DFT results

PBE predicts that Li2PdSi (F-43m) has a ΔE$_f$ of -0.55 eV per atom.

r2SCAN gives LiCo$_2$Ge (No. 225) a ΔE$_f$ of -0.07 eV per atom.

PBE predicts that Pt4Ag4Cd (I4/mmm) has a ΔE$_f$ of -0.03 eV per atom.

r2SCAN gives Zr$_2$B (No. 166) a ΔE$_f$ of -0.50 eV per atom.

r2SCAN gives SeO2 (P212121) a ΔE$_f$ of -0.68 eV per atom. When SeO2 (P42/mbc) is measured, the formation enthalpy is -230.1 kJ/mol (298 K).

r2SCAN predicts that Na$_2$SrSnS$_4$ (No. 42) has a ΔE$_f$ of -1.35 eV per atom.

r2SCAN predicts that Ta$_2$Be (No. 140) has a ΔE$_f$ of -0.19 eV per atom.

HSE06 predicts that Ba2TiPoO6 (Fm-3m) has a ΔE$_f$ of -2.47 eV per atom.

r2SCAN+rVV10 gives K2BaHgBi2 (Pmc21) a ΔE$_f$ of -0.68 eV per atom.

r2SCAN predicts that Ga$_2$Al$_4$O$_9$ (No. 15) has a ΔE$_f$ of -2.89 eV per atom.

r2SCAN gives double perovskite Ba$_2$HoSbO$_6$ a ΔE$_f$ of -2.98 eV per atom.

r2SCAN+rVV10 predicts that Rb2ZrO3 (Cmcm) has a ΔE$_f$ of -2.71 eV per atom.

LDA gives MgZrIr2 (Fm-3m) a ΔE$_f$ of -0.74 eV per atom.

optB86b-vdW gives HgO (F-43m) a ΔE$_f$ of -0.24 eV per atom. As measured, HgO (montroydite (red, orthorhombic), Pnma) has a formation enthalpy of -90.83 kJ/mol (298.15 K).

r2SCAN gives gallium orthovanadate (No. 82) a ΔE$_f$ of -2.29 eV per atom.

optB86b-vdW predicts that TlSbO3 (R-3) has a ΔE$_f$ of -1.33 eV per atom.

r2SCAN+rVV10 predicts that AgGeBr$_3$ (No. 161) has a ΔE$_f$ of -0.49 eV per atom.

r2SCAN predicts that Mg$_4$ScO$_4$N (No. 139) has a ΔE$_f$ of -2.77 eV per atom.

r2SCAN predicts that TiCrC2 (R-3m) has a ΔE$_f$ of -0.42 eV per atom.

r2SCAN gives YbBeF4 (I41/a) a ΔE$_f$ of -3.79 eV per atom.

r2SCAN+rVV10 predicts that KZrSe$_2$ (No. 194) has a ΔE$_f$ of -1.58 eV per atom.

r2SCAN+D4 gives antimony chloride oxide (No. 62) a ΔE$_f$ of -1.29 eV per atom. Measurements on SbOCl (P21/c) find a formation enthalpy of -374 kJ/mol (298.15 K).

r2SCAN+rVV10 gives NaBeAs (No. 187) a ΔE$_f$ of -0.50 eV per atom.

r2SCAN+D4 predicts that Ge$_2$As$_2$Te (No. 9) has a ΔE$_f$ of -0.01 eV per atom.

r2SCAN+rVV10 gives SrHgC4 (P6/mmm) a ΔE$_f$ of -0.22 eV per atom.

r2SCAN gives K$_2$Th$_2$P$_3$F (No. 160) a ΔE$_f$ of -1.70 eV per atom.

r2SCAN+rVV10 predicts that Zr$_2$SiAs$_3$ (No. 115) has a ΔE$_f$ of -0.93 eV per atom.

r2SCAN predicts that lithium hydrogen fluoride (No. 58) has a ΔE$_f$ of -2.45 eV per atom. Experiment gives LiHF2 (R-3m) a formation enthalpy of -938.05 kJ/mol.

r2SCAN+rVV10 predicts that BaCaPBr (No. 160) has a ΔE$_f$ of -1.80 eV per atom.

r2SCAN predicts that NiPtCuGa (No. 129) has a ΔE$_f$ of -0.37 eV per atom.

r2SCAN+rVV10 gives Rb3Mg2Cl7 (I4/mmm) a ΔE$_f$ of -2.31 eV per atom.

r2SCAN+rVV10 gives KNaSb$_2$S$_4$ (No. 4) a ΔE$_f$ of -0.81 eV per atom.